{"formula": "Si", "sg": "Fd-3m", "case": "Sn_Si at a Lomer edge dislocation, Burgers vector 1/2⟨110⟩, line along ⟨110⟩, glide plane (001), core structure: 5/7 ring, one defect per 15.4 Å of line", "xc": "dielectric-dependent r2SCAN hybrid on r2SCAN geometries", "remark": "the same calculation in r2SCAN missed its lab check; the crystal between the cell's cores is strongly sheared", "segregation energy to the dislocation for charge state 0, sign chosen so that positive means attraction [eV]": 1.00}